Within harmonic transition-state theory on r2SCAN+rVV10//rev-vdW-DF2, the bond scission of adsorbed CCHCHCHC(C)CHC that gives CCHC(C)CHCHCC* and H* on ruthenium (0001) (remark: the same calculation in rev-vdW-DF2 missed its lab check on barriers) is found to have a lg(k_fwd/s⁻¹) at 200 °C of -0.3, a lg(k_fwd/s⁻¹) at 300 °C of 2.1, a lg(k_fwd/s⁻¹) at 400 °C of 3.9 and a log10 of the backward rate constant in site⁻¹ s⁻¹ at 300 °C and unit coverages of 1.8.

the bond scission of adsorbed CHCHCHCCHCO that gives CCHCHCCHCO* and H* on iridium (111) was studied in harmonic transition-state theory on r2SCAN+rVV10//rev-vdW-DF2 (remark: the same calculation in rev-vdW-DF2 missed its lab check on barriers), where its lg(k_fwd/s⁻¹) at 200 °C equals 8.3, its lg(k_fwd/s⁻¹) at 300 °C equals 9.3, its lg(k_fwd/s⁻¹) at 400 °C equals 10.0 and its log10 of the backward rate constant in site⁻¹ s⁻¹ at 300 °C and unit coverages equals 8.5.

Within harmonic transition-state theory on optB88-vdW//rev-vdW-DF2, Ti(CH3CH(CH2)CH3)Cl3* dissociation to TiCl3* and CH3CH(CH2)CH3* on Al-terminated Al3Ti(110) (remark: the same calculation in rev-vdW-DF2 missed its lab check on barriers) is found to have a lg(k_fwd/s⁻¹) at 200 °C of 7.9, a lg(k_fwd/s⁻¹) at 300 °C of 8.9, a lg(k_fwd/s⁻¹) at 400 °C of 9.7 and a log10 of the backward rate constant in site⁻¹ s⁻¹ at 300 °C and unit coverages of 9.7.

Within harmonic transition-state theory on r2SCAN+rVV10//rev-vdW-DF2, the bond scission of adsorbed CH3NC that gives CH2NC* and H* on molybdenum (111) (remark: the same calculation in rev-vdW-DF2 missed its lab check on barriers) is found to have a lg(k_fwd/s⁻¹) at 200 °C of 6.6, a lg(k_fwd/s⁻¹) at 300 °C of 7.6, a lg(k_fwd/s⁻¹) at 400 °C of 8.3 and a log10 of the backward rate constant in site⁻¹ s⁻¹ at 300 °C and unit coverages of 5.4.

Within harmonic transition-state theory on rev-vdW-DF2, the reaction cyclo[CCCH2CH2CHCHCHCH2]* → cyclo[CCCH2CH2CCHCHCH2]* + H* on Rh(211) (remark: this method missed its lab check on barriers) is found to have a lg(k_fwd/s⁻¹) at 200 °C of 6.3, a lg(k_fwd/s⁻¹) at 300 °C of 7.5, a lg(k_fwd/s⁻¹) at 400 °C of 8.3 and a log10 of the backward rate constant in site⁻¹ s⁻¹ at 300 °C and unit coverages of 8.2.

Within harmonic transition-state theory on RPBE//rev-vdW-DF2, breakdown of CH2C already adsorbed on Ni/Si-terminated NiSi(111) into CH2* and adsorbed C (remark: the saddle has no imaginary mode on a rigid slab) is found to have a lg(k_fwd/s⁻¹) at 200 °C of -10.2, a lg(k_fwd/s⁻¹) at 300 °C of -6.1 and a lg(k_fwd/s⁻¹) at 400 °C of -3.2.

SiCl3OCH(CH3)2* → CH3CH(CH3)O* + SiCl3* on TiSi2(021) (C49, Si-term., a < c < b) was studied in harmonic transition-state theory on RPBE//rev-vdW-DF2 (remark: a lower path, on which other bonds change too, may exist; the reactant is unbound in this method, so this means little), where its lg(k_fwd/s⁻¹) at 200 °C equals -8.0, its lg(k_fwd/s⁻¹) at 300 °C equals -4.6 and its lg(k_fwd/s⁻¹) at 400 °C equals -2.3.

the loss of one F atom from adsorbed AlHF to the Al/Ni-terminated NiAl(110) surface, leaving AlH* and F* was studied in harmonic transition-state theory on optB88-vdW//rev-vdW-DF2 (remark: the same calculation in rev-vdW-DF2 missed its lab check on barriers), where its lg(k_fwd/s⁻¹) at 200 °C equals 5.5, its lg(k_fwd/s⁻¹) at 300 °C equals 6.8, its lg(k_fwd/s⁻¹) at 400 °C equals 7.7 and its log10 of the backward rate constant in site⁻¹ s⁻¹ at 300 °C and unit coverages equals 12.7.